Calculated properties

PBEsol on HSE06 geometries gives N on O's site in bixbyite In2O3 (Ia-3) (charge 0, spin 1/2, about C1 symmetry, nucleus: In with 5 O at 2.14 to 2.27 Å and 1 N at 2.18 Å, 2.18 Å from the atom with the most spin) a quadrupole coupling eQVzz/h of ¹¹⁵In of -86.1 MHz and a net spin on the atom (in its Voronoi cell) of -0.005 electrons.